Cu2O in Pn-3m, temperature: 300, carriers: electrons, doping: 19; DFT (r2SCAN); AMSET electron mobility along the second-best axis at room temperature: 138 cm²/(V s); POP share of the total electron scattering rate at room temperature (pure crystal): 53 %; polar optical phonon scattering rate of electrons in the pure crystal at room temperature: 7.2 per ps; AMSET carrier mobility at an n-type doping level of 10¹⁹ cm⁻³ and T = 300 K: 53 cm²/(V s); σ (AMSET, n$_e$ = 10¹⁹ cm⁻³, T = 300 K): 85 S/cm; peak n-type thermoelectric power factor S²σ at room temperature along the most favorable axis, from AMSET: 11.2 μW/(cm K²)